* dehydrated amorphous SiO$_2$ with strained, exposed Si sites and 1.4 free OH/nm², C atom (bonded to H, O and 2 C) of intact adsorbed AlMe2(OiPr), coverage 0.69 per nm²: r²SCAN ΔSCF on r²SCAN+rVV10 geometries (remark: not checked against measurements; one small patch, and a learned potential made the glass; the surface is metastable, as it has a lower form; at best metastable, as a reacted form is lower) C 1s binding energy shift relative to C bonded to H, O and 2 C in gas-phase AlMe2(OiPr) 0.87 eV, initial-state part of the C 1s shift (relative to C bonded to H, O and 2 C in gaseous AlMe2(OiPr)) 1.58 eV, final-state (screening) part of the C 1s shift (relative to C bonded to H, O and 2 C in gaseous AlMe2(OiPr)) -0.71 eV